DFT results

crystal	space group	theory	remark	bulk over shear modulus	longitudinal sound speed [km/s]	transverse sound speed [km/s]	mean sound speed [km/s]	Debye temperature [K]	minimum lattice thermal conductivity [W/(m K)]
V2P2O7	C2/m	r²SCAN+U	-	2.01	7.79	4.26	4.75	632	1.8
CuAu4Zn5	P4/mmm	DFT (r2SCAN)	metallic, and in good metals electrons carry most of the heat	5.68	3.58	1.35	1.53	185	0.57
CaLa5Se8	I-4	r²SCAN+rVV10	metallic, and in good metals electrons carry most of the heat	2.08	4.21	2.28	2.55	255	0.55
CuZnTi(PO4)3	R3c	DFT (r2SCAN)	-	2.52	7.84	3.99	4.48	585	1.7
Nb4RhPt3	C2/m	DFT (r2SCAN)	metallic, and in good metals electrons carry most of the heat	2.12	5.41	2.91	3.25	384	0.98
ScAgSn	P6_3mc	DFT (r2SCAN)	metallic, and in good metals electrons carry most of the heat	1.99	4.48	2.46	2.74	293	0.68
PdPtBi	C2/m	DFT (r2SCAN)	metallic, and in good metals electrons carry most of the heat	3.48	2.97	1.36	1.53	167	0.42
Ni2CrV3(PO4)6	P1	r²SCAN+U	-	2.51	8.17	4.16	4.66	611	1.8
Pd5AuP	P4/mmm	DFT (r2SCAN)	metallic, and in good metals electrons carry most of the heat	3.53	4.54	2.06	2.32	279	0.78
half-Heusler GdPdBi	-	r²SCAN+rVV10	-	2.10	3.72	2.01	2.24	228	0.50
Ca2LaRhO6	P2_1/c	DFT (r2SCAN)	-	2.52	6.09	3.10	3.48	434	1.2
Ti2MoGe2	P4/mbm	DFT (r2SCAN)	metallic, and in good metals electrons carry most of the heat	1.94	6.29	3.48	3.87	462	1.2